| compound | symmetry | case | method | result |
|---|---|---|---|---|
| LiZn2O3 | C2/c | -2.4% uniaxial strain along [010] | r²SCAN | longest distance from Li to its first shell of neighbours 2.200 Å |
| Na<sub>7</sub>LiB<sub>4</sub>O<sub>10</sub> | No. 1 | -2% biaxial strain in the (001) plane | GGA-PBE | longest distance from Li to its first shell of neighbours 2.217 Å; strain normal to the (001) plane 1.942 % |